Simulation summary

crystal  case  theory  remark  log10(k_rev/s⁻¹) at 300 °C, per site at unit coverages
the reaction Rh(C2H4)2(Cp)* + O* → Rh(C2H4)2* + cyclo[CH(O)CHCHCHCH]* on Rh(100)  -  harmonic transition-state theory on r2SCAN+rVV10//rev-vdW-DF2  the same calculation in rev-vdW-DF2 missed its lab check on barriers; the saddle is only one stage's, and another may be higher; DFT didn't follow the whole path  -2.4
loss of one H atom from adsorbed CH₃CH₂I to the Ru(0001) surface, leaving CH₃CHI* and H*, at a CO precoverage of 9.8 per nm²  1.02 nm² cell  harmonic transition-state theory on optB88-vdW//rev-vdW-DF2  the same calculation in rev-vdW-DF2 missed its lab check on clean surfaces' barriers; an adsorbed state may be short-lived; further bonds break past the saddle  9.0